{"compound": "Al4Zn3CuY2", "space_group": "P-4m2, #115", "method": "r2SCAN meta-GGA", "field gradient Vzz (Y) [×10²¹ V/m²]": 3.39, "field gradient's asymmetry (Y)": 0.25, "field gradient Vzz (Cu) [×10²¹ V/m²]": -1.98, "field gradient's asymmetry (Cu)": 0.00, "quadrupole coupling size (Cu) [MHz]": 10.6, "highest NQR line (Cu) [MHz]": 5.28}
{"compound": "Ag4TeO5", "space_group": "I4/m, #87", "method": "r2SCAN + spin-orbit coupling", "valence spin splitting [meV]": 0.00, "valence spin splitting coefficient α [eV Å]": 0.00, "conduction spin splitting [meV]": 0.00, "conduction spin splitting coefficient α [eV Å]": 0.00}
{"compound": "C22H18N4O4", "space_group": "P-1", "method": "r2SCAN+rVV10", "electron density of states mass [m_e]": 2.8, "effective density of conduction states at 300 K [per cm³]": 1.2e+20, "distance to the next conduction band [eV]": 0.41, "hole mass [m_e]": 48, "hole density of states mass [m_e]": 18, "effective density of valence states at 300 K [per cm³]": 2e+21}
{"compound": "MoPbLiF6", "space_group": "P-31c, #163", "method": "r2SCAN+U", "hole mass (in the ab plane) [m_e]": 3.7, "hole mass (along c) [m_e]": 1.9}